We ran HSE06 + Boltzmann transport with a constant mean free path on Hf2NiP (P21/m) (r2SCAN structure, axes b < a < c) (remark: the same calculation in r2SCAN missed its lab check; a component's sign depends on the scattering that is assumed; so anisotropic that a polycrystal's value can lie far from the mean) and found that its orientationally averaged weak-field ordinary Hall coefficient at 295 K is 4.76 ×10⁻¹⁰ m³/C.
When polar orthorhombic (Pca21) ZrO2 with Ca on 3.12% of the cation sites and compensating vacancies on 1.56% of the O sites ((111) film at -2% biaxial strain, one quasi-random Zr31CaO63 cell, single domain, axis 1 the long one and 3 along the polarization as counted from fluorite) is calculated with r2SCAN+rVV10 (remark: not checked against measurements), the d$_{33}$,eff of a clamped film along the film normal is -4.39 pm/V.
We ran LAK on r2SCAN geometries on a Ga atom (neighbours O at 1.85, 1.87 and 1.91 Å; H at 1.85 Å; nearest metal Ga at 2.72 Å; 1.8 Å from the defect) at an O vacancy holding one H (charge 0; as H on metal; the missing O was bonded to 1 Ga and 3 Zn; nearest metals Ga at 1.8 Å, Zn at 1.9 Å, Zn at 2.4 Å, Zn at 2.7 Å and Ga at 2.9 Å) in amorphous In-Ga-Zn oxide (In:Ga:Zn = 1:3:6) (remark: a learned potential made the glass; it may ionize in a larger cell; this form is never the stable one in HSE06) and found that its s contribution to the local spin moment in the PAW sphere is 0.052 electrons, its on-site p spin magnetisation within the PAW radius is 0.042 electrons and its d spin density integrated over the atom's PAW sphere is 0.009 electrons.
We ran HSE06 on r2SCAN+rVV10 geometries on ZnO with 16.7% cation-site Mg doping in the layered-hexagonal (h-BN-type) phase, layers held planar (unstressed, disorder represented by a single Zn$_{40}$Mg$_8$O$_{48}$ quasirandom cell) (remark: not checked against measurements) and found that its energy referenced to the wurtzite polymorph is 100.7 meV per formula unit.